Tl2MgCl4 in C2/m by PBEsol → electron effective mass 0.80 electron masses
SrGa4O7 in C2/c, -0.75% uniaxial strain along [010] by PBEsol → static dielectric constant 11.0
Al7NAs6 in R3m by PET-OMat-S (machine-learned potential) → lowest optical phonon at the zone centre (negative if imaginary) 15.66 cm⁻¹
ordered Si0.5Ge0.5S2 in I41/a by HSE06+D3(BJ) (remark: without LO-TO splitting) → highest zone-center phonon 614 cm⁻¹